DFT results

1. Zr₃Sc₂N₄ (P3̄m1): hybrid DFT (HSE06) (remark: doubtful: the average over energy may be far from the value at the Fermi level itself, and can even change the other way) density of states within about 0.2 eV of the Fermi level 0.283 states/eV per atom
2. In2Sb2Se3Te3 (C2/m), sheet, 1 layer: MVS density of states within about 0.2 eV of the Fermi level 0.264 states/eV per atom
3. Mo₄Ti (0001) surface (R3̄m), 9.1 Å thick film: HLE17 density of states within about 0.2 eV of the Fermi level 0.731 states/eV per atom
4. Zn5NiSe8 (F-43m): DFT (r2SCAN) density of states within about 0.4 eV of the Fermi level 0.706 states/eV per atom